grain-boundary Cl in fcc Cu (Σ17 symmetric tilt, (410) plane, [001] axis), most stable solute configuration, Γ = 1/0.79 atoms/nm² by r²SCAN -> shortest Cl-Cu distance from the solute 2.24 Å, Bader charge of the Cl solute -0.61 e, Voronoi volume of the Cl solute 14.4 Å³
the reaction CH2CHCHO* + O* → CH2CHCO* + OH* on Ru(0001) by rev-vdW-DF2 (remark: this method missed its lab check) -> activation barrier from the separately adsorbed reactants 1.44 eV
monoclinic hafnium dioxide [P2₁/c], Liᵢ center, defect charge of +1 by r²SCAN -> on-site force constant of Li (softest direction) 1.8 eV/Å², on-site force constant of Li (intermediate direction) 7.0 eV/Å², on-site force constant of Li (stiffest direction) 13.5 eV/Å²
dissociative electron attachment to gas-phase PCl₂(NCO) yielding PCl(NCO)⁻ + Cl by B2GP-PLYP-D3(BJ)//ωB97X-D3(BJ) (remark: not checked against measurements) -> thermochemical threshold energy at 0 K 1.57 eV
Sn-site Pb in free-standing 1T-SnS₂ single layer by rev-vdW-DF2 (remark: such values missed their lab check) -> transition level above valence band (+2/0) -0.35 eV, transition level below conduction band (+2/0) 1.84 eV, transition level relative to the vacuum level (+2/0) -7.30 eV
amorphous SiO₂ with 4.1 OH per 100 Å² of surface, reaction C5H13O2Si* + H2O → C5H14O3Si + H* at a full inhibitor layer of trimethoxy(propyl)silane (bound by Si(nPr)(OMe)3 + H* → SiC5H13O2* + CH4O; 2.8 per nm²), surface cell area 1.45 nm² by r2SCAN+rVV10 (remark: one patch of a glass that a learned potential made; the slab has a lower form) -> length of the new H-O bond in the product 0.96 Å
Pt2Si [I4/mmm], r2SCAN structure by r2SCAN + Boltzmann transport with a constant relaxation time (remark: this method missed its lab check on Hall coefficients for a constant mean free path; the mean Hall coefficient's sign depends on the scattering that is assumed; so anisotropic that a polycrystal's value can lie far from the mean) -> ordinary weak-field Hall coefficient at 295 K (negative if electron-like) (field along a) -0.699 ×10⁻¹⁰ m³/C, ordinary weak-field Hall coefficient at 295 K (negative if electron-like) (field along c) 0.594 ×10⁻¹⁰ m³/C, ordinary weak-field Hall coefficient at 295 K (negative if electron-like) (averaged over directions) -0.268 ×10⁻¹⁰ m³/C
InGaZnO₄ with an amorphous structure, Zn atom (neighbours O at 1.91, 1.93, 1.96 and 2.00 Å; nearest metal Zn at 2.96 Å; 6.22 Å from the defect) at interstitial H (charge 0; as H on metal; nearest metals Zn at 1.6 Å, In at 2.0 Å, Zn at 2.5 Å, Zn at 2.7 Å and Ga at 3.0 Å) by r²SCAN (remark: a learned potential made the glass; the structure isn't a minimum in HSE06; this form is never the stable one in HSE06) -> net s spin on the atom (in its PAW sphere) -0.001 electrons, net p spin on the atom (in its PAW sphere) 0.000 electrons, net d spin on the atom (in its PAW sphere) 0.010 electrons
amorphous In-Ga-Zn oxide (In:Ga:Zn = 2:1:2), Zn atom (neighbours O at 1.90, 2.03 and 2.06 Å; nearest metal Zn at 2.61 Å; 2.2 Å from the defect) at an O vacancy (charge +1; the missing O was bonded to 1 In, 1 Ga and 1 Zn; nearest metals In at 2.1 Å, Zn at 2.2 Å, Ga at 2.5 Å, Zn at 3.4 Å and Zn at 3.5 Å) by HSE06 on r2SCAN geometries (remark: a learned potential made the glass; it may ionize in a larger cell; this form is never the stable one in HSE06) -> net s spin on the atom (in its PAW sphere) 0.035 electrons, net p spin on the atom (in its PAW sphere) 0.033 electrons, net d spin on the atom (in its PAW sphere) 0.008 electrons
Si–N bond cleavage in Si(NH₂)₃-NHBH₂ (a cluster model of SiBN) by H₃PO₄ in aqueous solution, with 3 extra explicit water molecules and 1 M etchant, via an associative route other than the lowest route identified by r2SCAN-D4/SMD//B3LYP-D4 (remark: this method missed its lab check; ωB97M-V's Si-N barriers are far below those from measured etch rates) -> Gibbs energy barrier at 25 °C (largest rise from the reactants or any minimum reached first) 103.4 kJ/mol
F-terminated Si(100)-(2×1) (one F per dimer atom), C atom (bonded to H, N and C; one of 2 alike) of intact adsorbed pyridine, at a coverage of 0.85/nm² by r2SCAN on r2SCAN+rVV10 geometries (remark: at best metastable, as a reacted form is lower) -> Bader charge of C (ground state) 0.45 e
H interstitial in 2:2:1 (In:Ga:Zn) amorphous In-Ga-Zn oxide by HSE06 (relaxed in HSE06) + transition-state theory with r2SCAN prefactors (remark: a learned potential made the glass; the activation energy is too high, to judge by measurements) -> standard deviation over samples of the activation energy of the defect's diffusivity (charge +1, 100 to 400 °C) 0.07 eV